First-principles data

| formula | system | functional | remark | result |
|---|---|---|---|---|
| an O vacancy with added NH near the interface of amorphous HfO2 on amorphous In2O3 | 2.0 Å into the amorphous HfO2 from interface 1 | HISS | one site in one model; a lower structure may be missing; the passivant doesn't stay bonded at the defect; includes a wider rearrangement of the stack; not checked against measurements | binding energy (positive if bound) relative to a free NH radical (charge +2 before and after) 2.40 eV; binding energy (positive if bound) relative to a free NH radical (Fermi level at the VBM of amorphous In2O3) 7.19 eV; binding energy (positive if bound) relative to a free NH radical (Fermi level at mid-gap of amorphous In2O3) 4.23 eV |
| an O vacancy with added NH near the interface of amorphous SiO2 on amorphous InGaZnO4 (model 2) | 1.7 Å into the amorphous SiO2 from interface 1 | r²SCAN | one site in one model; not checked against measurements | binding energy (positive if bound) relative to a free NH radical (charge 0 before and after) 7.01 eV; binding energy (positive if bound) relative to a free NH radical (Fermi level at the CBM of amorphous InGaZnO4) 7.01 eV |